Computed values

Calculations on a neutral gallium vacancy defect (Vac_Ga) (next to 1 Ga and 3 Te) in a sheet of Ga2TeSe (36-atom cell) with DFT-PBEsol yield a vertical distance between the top and bottom atoms of 4.947 Å, an average outward breathing displacement of the defect's nearest neighbours of -0.111 Å and a maximum change in position of a host atom of 0.490 Å.
With DFT-PBEsol, we obtain for a neutral sulfur vacancy defect (Vac_S) (site 2 of 4) in a sheet of Mo3S4Se2 (27-atom cell) a vertical distance between the top and bottom atoms of 3.491 Å, an average outward breathing displacement of the defect's nearest neighbours of -0.015 Å and a maximum change in position of a host atom of 0.068 Å.
With DFT-PBE, we obtain for a neutral selenium-on-niobium antisite (Se_Nb) in a sheet of NbSe2 (36-atom cell) a vertical distance between the top and bottom atoms of 3.451 Å, an average outward breathing displacement of the defect's nearest neighbours of -0.061 Å and a maximum change in position of a host atom of 0.209 Å.
Calculations on a bismuth dopant on a titanium site (Bi_Ti) in a sheet of TiMoTe4 (16.7% Bi) with DFT-PBEsol yield a vertical distance between the top and bottom atoms of 4.469 Å, a mean distance between the dopant and its 8 nearest neighbours of 3.114 Å and a per-atom area change ΔA/A0 of 1.964 %.
Calculations on a germanium dopant on an arsenic site (Ge_As) (site 2 of 3) in a sheet of Si2AsP (11.1% Ge) with DFT-PBE yield a vertical distance between the top and bottom atoms of 4.819 Å and a per-atom area change ΔA/A0 of -0.814 %.
With r²SCAN+rVV10, we obtain for a sheet of SnO in Pmn21 (4 layers) (remark: doubtful) a vertical distance between the top and bottom atoms of 19.97 Å.
Calculations on a phosphorus dopant on a selenium site (P_Se) in a sheet of Sb2SeTe2 (14.3% P) with DFT-PBE yield a vertical distance between the top and bottom atoms of 7.339 Å, a mean distance between the dopant and its 3 nearest neighbours of 2.651 Å and a per-atom area change ΔA/A0 of -0.848 %.
Calculations on Cd substituting for Al (next to 1 Al and 3 S) in a sheet of Al2SeS (7.14% Cd) with DFT-PBEsol yield a vertical distance between the top and bottom atoms of 4.911 Å, a mean distance between the dopant and its 4 nearest neighbours of 2.564 Å and a per-atom area change ΔA/A0 of 2.270 %.
Calculations on a neutral tin vacancy defect (Vac_Sn) in a sheet of CdSnCl6 (32-atom cell) with DFT-PBE yield a vertical distance between the top and bottom atoms of 2.996 Å, an average outward breathing displacement of the defect's nearest neighbours of -0.278 Å and a maximum change in position of a host atom of 0.532 Å.
With PBE+D3(BJ), we obtain for a 2D slab of Mg2H2O3 in #164 (3 layers) a vertical distance between the top and bottom atoms of 20.99 Å and a mean interlayer distance of 7.261 Å.
Calculations on a neutral antimony-on-tellurium antisite (Sb_Te) (site 3 of 6) in a sheet of BiSb3Te6 (20-atom cell) with DFT-PBEsol yield a vertical distance between the top and bottom atoms of 7.361 Å, an average outward breathing displacement of the defect's nearest neighbours of -0.060 Å and a maximum change in position of a host atom of 0.127 Å.
Calculations on a silicon dopant on a scandium site (Si_Sc) in a sheet of ScTeCl (under +1% of biaxial strain in its plane, 8.33% Si) with DFT-PBEsol yield a vertical distance between the top and bottom atoms of 3.250 Å, a mean distance between the dopant and its 6 nearest neighbours of 2.986 Å and a per-atom area change ΔA/A0 of 0.000 %.
With DFT-PBEsol, we obtain for an arsenic dopant on a tellurium site (As_Te) (site 1 of 3) in a sheet of Hf2ZrSe3Te3 (16.7% As) a vertical distance between the top and bottom atoms of 3.707 Å, a mean distance between the dopant and its 3 nearest neighbours of 2.624 Å and a per-atom area change ΔA/A0 of -1.129 %.
With DFT-PBEsol, we obtain for a neutral tellurium vacancy defect (Vac_Te) (next to 2 In and 1 Sb) in a sheet of InSbTe3 (20-atom cell) a vertical distance between the top and bottom atoms of 7.232 Å, an average outward breathing displacement of the defect's nearest neighbours of 0.147 Å and a maximum change in position of a host atom of 0.269 Å.
With DFT-PBE, we obtain for a film, in (111) orientation, of TiH2 (about 10 Å thick, with Br for the outermost H) a vertical distance between the top and bottom atoms of 11.53 Å and a substituent–host nearest-neighbor distance in the film of 2.553 Å.
Calculations on a sulfur dopant on an iodine site (S_I) in a sheet of CdI2 (under +1% of biaxial strain in its plane, 7.14% S) with DFT-PBEsol yield a vertical distance between the top and bottom atoms of 3.461 Å, a mean distance between the dopant and its 3 nearest neighbours of 2.582 Å and a per-atom area change ΔA/A0 of 0.000 %.